DFT results

wurtzite AlN with Li on 4.17% of the cation sites and Si on 8.33% of the cation sites, stress-free, one quasi-random Al42Si4Li2N48 cell, single domain by GGA-PBEsol (remark: not checked against measurements) -> elastic constant C11 364 GPa, elastic constant C12 129 GPa, elastic constant C13 103 GPa, elastic constant C33 345 GPa, elastic constant C44 109 GPa
In-Ga-Zn oxide (amorphous, 2:1:1 metal atomic ratio), O atom (bonded to 4 In; 3.63 Å from the defect) at an O vacancy holding one H (charge +1; as H on metal; the missing O was bonded to 1 In and 2 Ga; nearest metals Ga at 1.8 Å, In at 2.0 Å, Ga at 2.7 Å, Zn at 3.2 Å and In at 3.3 Å) by LAK on r2SCAN geometries (remark: such values missed their lab check; a learned potential made the glass) -> quadrupole coupling C_Q of ¹⁷O -2.37 MHz
acetic acid adsorbed on bare monoclinic HfO2(-111), coverage 0.76 per nm², intact by r2SCAN+rVV10 (remark: at best metastable, as a reacted form is lower in r2SCAN+rVV10) -> shortest bond from adsorbate O to surface Hf 2.10 Å, shortest bond from adsorbate C to surface O 1.40 Å, largest change in C-O bond length on adsorption 0.198 Å, largest change in C-C bond length on adsorption 0.011 Å, largest change in C-H bond length on adsorption 0.006 Å
clean (10-10) surface of InN, reaction NH3(g) → NH2* + H* (dissociative adsorption; NH2 goes to the In atom and H to the N atom) at two bonded surface atoms (bare In and bare N), 1.61 nm² cell by rev-vdW-DF2//r2SCAN+rVV10 (remark: not checked against measurements) -> adsorption energy before reaction (negative if bound) -1.33 eV, reaction energy (from the separated reactants to the product) -2.08 eV
BH2Br adsorbed on Mo(110) by detailed balance with unit sticking on RPBE//rev-vdW-DF2 (remark: the same calculation in rev-vdW-DF2 missed its lab check on binding energies; some starts fell apart, so it may be short-lived) -> log10 of the desorption rate constant in s⁻¹ (200 °C) -5.4, log10 of the desorption rate constant in s⁻¹ (300 °C) -1.5, log10 of the desorption rate constant in s⁻¹ (400 °C) 1.2
MAX-phase Nb2GaC, r2SCAN structure by GGA-PBEsol -> product ρλ of resistivity and mean free path (constant mean free path, along a) 11.0 ×10⁻¹⁶ Ω m², product ρλ of resistivity and mean free path (constant mean free path, along c) 22.1 ×10⁻¹⁶ Ω m², product ρλ of resistivity and mean free path (constant mean free path, from the conductivity's mean over directions) 13.2 ×10⁻¹⁶ Ω m²
In-Ga-Zn oxide (amorphous, 2:2:1 metal atomic ratio), Zn atom (bonded to 4 O; 3.74 Å from the defect) at interstitial H (charge -1; as H on metal; nearest metals Zn at 1.6 Å, In at 1.9 Å, In at 3.0 Å, Zn at 3.3 Å and Zn at 3.3 Å) by r²SCAN (remark: such values missed their lab check; a learned potential made the glass; usually not the lowest form at this charge; includes a lasting rearrangement of the glass; the sign means little, as η is near 1) -> quadrupole coupling C_Q of ⁶⁷Zn -19.9 MHz, field-gradient asymmetry η 0.92
W_Pt defect in a free-standing 1T-PtSe2 monolayer by dielectric-dependent range-separated hybrid r2SCAN (remark: such values missed their lab check) -> transition level above valence band (+1/0) 1.00 eV, transition level below conduction band (+1/0) 1.48 eV, transition level relative to the vacuum level (+1/0) -5.45 eV, transition level above valence band (0/-1) 1.83 eV, transition level below conduction band (0/-1) 0.64 eV, transition level relative to the vacuum level (0/-1) -4.61 eV
bimolecular step Ti(N(CH3)2)2Cl2(ad) + AlCl3(ad) → Ti(N(CH3)2)2Cl(ad) + AlCl4(ad) on the Al-terminated Al3Ti(110) slab by harmonic transition-state theory on optB88-vdW//rev-vdW-DF2 (remark: the same calculation in rev-vdW-DF2 missed its lab check on barriers; further bonds break past the saddle) -> log10 of the forward rate constant in s⁻¹ (200 °C, per site at unit coverages) 5.8, log10 of the forward rate constant in s⁻¹ (300 °C, per site at unit coverages) 7.1, log10 of the forward rate constant in s⁻¹ (400 °C, per site at unit coverages) 8.0, log10 of the backward rate constant in s⁻¹ (300 °C, per site at unit coverages) 9.9
F–Ni pair (neutral atoms, isolated), lowest electronic state found, relative to the separate atoms by scalar-relativistic r2SCAN (remark: not checked against measurements) -> interaction energy (1.5 Å apart) -3.613 eV
surface reaction RuO4_ads → RuO3_ads + O_ads on Ru(0001) with 5.9 × 10¹⁴ cm⁻² of preadsorbed NH, 1.02 nm² cell by harmonic transition-state theory on RPBE//rev-vdW-DF2 (remark: an adsorbed state may be short-lived; may be too fast, as any rise to the separated fragments isn't counted) -> log10 of the forward rate constant in s⁻¹ (200 °C) 12.4, log10 of the forward rate constant in s⁻¹ (300 °C) 12.5, log10 of the forward rate constant in s⁻¹ (400 °C) 12.5
AlMe2Cl adsorbed on α-cristobalite SiO2(101) with 4.9 Si-CH3 per nm², coverage 0.61 per nm², intact by HSE06-D3//r2SCAN+rVV10 (remark: not checked against measurements; counts from the monomer, though the vapour can be largely dimers) -> adsorption energy (negative if bound) -0.47 eV